DFT results

YNi2TaO6 in R3 was studied in HSE06, where its Debye temperature from elastic constants equals 480.3 K. Y4SnWS2 in P2/m was studied in r2SCAN, where its Debye temperature from elastic constants equals 270.9 K. Within PBEsol, RbCsBr2Cl4 in #166 is found to have a Debye temperature from elastic constants of 140.3 K. Al8Ag2Ni2W3Ru in #69 was studied in HSE06, where its Debye temperature from elastic constants equals 395.8 K. HfIrNi in Cmcm was studied in PBEsol, where its Debye temperature from elastic constants equals 293.4 K. Within PBEsol, GaMn16Ge in #12 is found to have a Debye temperature from elastic constants of 535.1 K. Within HSE06, CuYS2 in #12 (with the lattice vectors of YCuSe2) is found to have a Debye temperature from elastic constants of 307.7 K. MnCrW2 in #225 was studied in rev-vdW-DF2 (remark: doubtful), where its Debye temperature from elastic constants equals 401.6 K.